DFT results

1. orthorhombic Hf2Sn (No. 62), (2 1 0) facet: r²SCAN (remark: on (210), with the saddle 0.63 eV below the gas) activation barrier Ea for dissociative adsorption of H2O(g) calculated with the r2SCAN functional 0.00 eV
2. rhombohedral Nb2Cr2C3 (No. 166), (0001) facet: r²SCAN (remark: on (0001), with the saddle 0.04 eV below the gas) activation barrier Ea for dissociative adsorption of H2O(g) calculated with the r2SCAN functional 0.00 eV
3. Zr3N2 (R-3m), (01-15) surface: r²SCAN (remark: on (01−15), with the saddle 0.55 eV below the gas) activation barrier Ea for dissociative adsorption of H2O(g) calculated with the r2SCAN functional 0.00 eV
4. tetragonal Ta2CoB2 (No. 127), (2 0 1) facet: r²SCAN (remark: on (201), with the saddle 0.64 eV below the gas) activation barrier Ea for dissociative adsorption of H2O(g) calculated with the r2SCAN functional 0.00 eV